First-principles data

| Compound | Symmetry | System | Theory | Remark | Result |
|---|---|---|---|---|---|
| pristine AlN(10-10) | - | surface N atom (bonded to 3 Al, and to Si of the adsorbate; level with the adsorbate-free surface's top heavy atom; one of 2 alike) beside reacted Si2H6 (split into H4Si2 (on N) and 2 × H (on Al)), adsorbed at an areal density of 1.08/nm² | r²SCAN ΔSCF on r²SCAN+rVV10 geometries | its lab check passed, but had no case like this; other products may be lower | core-level N 1s binding energy (from the vacuum level of the adsorbate-free surface, calibrated to one measured line) 402.17 eV; core-level N 1s binding-energy shift (relative to the substrate's own line) 1.06 eV; initial-state part of the N 1s shift (relative to the substrate's own line) 0.86 eV; final-state (screening) part of the N 1s shift (relative to the substrate's own line) 0.20 eV |
| α-cristobalite SiO2(101) with a single-silanol surface concentration of 4.9 × 10¹⁴ cm⁻² | - | reaction O-Ta(NMe2)4* + H2S → O-Ta(NMe2)3(SH)* + HNMe2 (co-reactant's ligand exchange; following O-H* + Ta(NMe2)5 → O-Ta(NMe2)4* + HNMe2; the grafted Ta is bonded to one O of the surface), simulation cell of area 1.63 nm² | r²SCAN+rVV10 | - | highest occupied level of the slab (before the step, relative to vacuum) -5.08 eV; lowest unoccupied level of the slab (before the step, relative to vacuum) -1.26 eV; change in the cell's outward dipole (at the transition state, from the surface before the step) 0.04 e Å |
| OsAl | Pm-3m | In on the Al site (InAl), chemical potentials bounded by the elemental phases or spontaneous vacancy formation, competing compounds not considered | optB86b-vdW on r²SCAN geometries | not checked against measurements | solution energy (Os-rich, In from bulk In) 1.81 eV; solution energy (Al-rich, In from bulk In) 2.54 eV |
| pristine iridium (111) substrate | - | C atom (in C11H10Co2O5; bonded to O and Co, and to Ir of the surface; one of 2 alike) of the adsorbed product of the step CCTBA → CO* + C11H10Co2O5* (CCTBA dissociates at its Co-C bond), adsorbed at an areal density of 0.98/nm² | RPBE ΔSCF on r²SCAN+rVV10 geometries | its lab check passed, but had no case like this; the product may have lower forms | core-level C 1s binding energy (from the Fermi level, calibrated to one measured line) 285.51 eV |
| In2O3 with an amorphous structure | - | O atom (bonded to 3 In; 2.52 Å from the defect) at an O vacancy with one H 2.1 Å away (charge -1; as H on metal; the missing O was bonded to 3 In; the metals nearest to the vacant site are In at 1.6 Å, In at 1.8 Å, In at 2.1 Å, In at 3.6 Å and In at 3.8 Å) | r2SCAN meta-GGA | such values missed their lab check; a learned potential made the glass; it may ionize in a larger cell; metals trap two of the electrons, and in HSE06 such forms are almost never as stable as charge +1 | quadrupole coupling C_Q of ¹⁷O 5.18 MHz; field-gradient asymmetry η 0.62 |
| ordered Hf0.5Zr0.5O2 | Pc | Sc–C defect pair (ScHf–CO), polar orthorhombic phase, Hf and Zr in alternate (001) planes, charge -1, on the O site with 2 Hf at 2.04 to 2.13 Å and 1 Zr at 2.17 Å, atom: Sc with 6 O at 2.07 to 2.27 Å and 1 C at 2.20 Å, part of the defect | r2SCAN meta-GGA | - | Bader charge of Sc (ground state) 2.01 e |
| BN | F-43m | O on N's site next to a vacancy of N, charge +1, spin 1/2, about Cs symmetry | HSE06 hybrid DFT | this charge is never the stable one | net spin on all the B atoms 0.82 electrons; net spin on all the N atoms 0.14 electrons; net spin on all the O atoms 0.03 electrons |
| gaseous MoOClI | - | name: chloroiodooxomolybdenum | G0W0@ωB97X-D3(BJ)//ωB97X-D3(BJ) | not checked against measurements | binding energy of occupied level 7 (counted from the highest, with levels of like energy grouped) 11.6 eV; binding energy of occupied level 8 (counted from the highest, with levels of like energy grouped) 12.2 eV; binding energy of occupied level 9 (counted from the highest, with levels of like energy grouped) 12.2 eV; binding energy of occupied level 10 (counted from the highest, with levels of like energy grouped) 12.8 eV; binding energy of occupied level 11 (counted from the highest, with levels of like energy grouped) 13.2 eV; binding energy of occupied level 12 (counted from the highest, with levels of like energy grouped) 13.4 eV |